B1 GaN was studied in r²SCAN+SOC (remark: The undoped crystal's own electrons and holes change the coefficient by 10 μV/K or more up to 10¹⁸ per cm³ at 900 K, and the second set's often at heavier doping and lower temperature too. Those values hang on the gap, and on giving electrons and holes the same relaxation time. r2SCAN usually makes a gap too narrow. HSE06 gives these bands a gap of 1.90 eV), where its intrinsic σ/τ at 900 K equals 0.028 ×10¹⁸ per Ω m s.
MnInGaS₄ (R3m) (calculated at 300 K) was studied in r²SCAN+rVV10, where its median vg of heat-carrying phonons along the κ_max direction equals 1.7 km/s and its median lifetime of heat-carrying phonons along the direction of highest thermal conductivity equals 13 ps.